Calculated properties

orthorhombic TbAl4 (Imma, no. 74), (011)-oriented surface, terminated by a half layer of Al, with Tb beneath | r2SCAN | direction-averaged surface stress (tensile positive) 0.2 N/m